r²SCAN gives tetragonal copper aluminum selenide CuAl2Se4 [No. 121] an absorptive part of the interband relative permittivity at 0.5 eV of 7.7, an absorptive part of the interband relative permittivity at 0.75 eV of 3.7, an absorptive part of the interband relative permittivity at 1 eV of 0.26, an absorptive part of the interband relative permittivity at 1.25 eV of 1.1, an absorptive part of the interband relative permittivity at 1.5 eV of 2.5 and an absorptive part of the interband relative permittivity at 2 eV of 1.2.